According to HSE06, a complex of Ta incorporated on the Hf sublattice and Y incorporated on the Hf sublattice (Ta_Hf–Y_Hf) in ferroelectric orthorhombic hafnium dioxide (charge -1, spin 1/2, about C1 symmetry, nucleus: Hf with 7 O at 1.99 to 2.25 Å, 3.93 Å from the atom with the most spin) (remark: hardly checked against measurements for such a metal; the electron may be partly the host's own; the isotropic part lacks core polarization) has a ¹⁷⁷Hf principal hyperfine coupling constant (smallest in magnitude) of 7.24 MHz, a principal component of A(¹⁷⁷Hf) with the second-largest magnitude of 7.35 MHz and a largest-magnitude principal value of the ¹⁷⁷Hf hyperfine tensor of 8.85 MHz.